Calculated properties

1. reaction Ru(acac)2(CO)2(g) + 2 CH3CH2OH(g) → Ru(s) + 2 CH3CHO(g) + 9/2 C2H4(g) + 3 CO2(g), acac: acetylacetonate: ωB97M(2) with measured sublimation enthalpies (remark: the same calculation in ωB97M-V missed its lab check) ΔH<sub>r</sub> at 298 K 3.47 eV
2. reaction Ir(EtCp)(cod)(g) + 2 chd(g) → Ir(s) + cyclo[C(CHCH3)CHCHCHCH](g) + 10/3 C6H6(g) + 9/2 H2(g), chd: 1,3-cyclohexadiene, cod: 1,5-cyclooctadiene: CCSD(T) with measured sublimation enthalpies ΔH<sub>r</sub> at 298 K 1.28 eV
3. reaction Mo(CH2CHCH2)4(g) + NH3(g) → Mo(s) + 11/3 CH3CHCH2(g) + HCN(g): ωB97M-V with measured sublimation enthalpies (remark: this method missed its lab check) ΔH<sub>r</sub> at 298 K -1.22 eV
4. reaction Rh(C2H4)2(acac)(g) + 9/2 CH3CH(CH3)OH(g) → Rh(s) + Hacac(g) + 9/2 CH3C(CH3)O(g) + 4 CH4(g), Hacac: acetylacetone (enol), acac: acetylacetonate: CCSD(T) with measured sublimation enthalpies ΔH<sub>r</sub> at 298 K -1.67 eV